Calculated properties

| formula | system | method | mean distance from N to 3 N neighbours (for the defect's N) [Å] |
|---|---|---|---|
| c-BN | N-on-B antisite, charge state +1, C_3v symmetry | HSE06 at r2SCAN's lattice | 1.459 |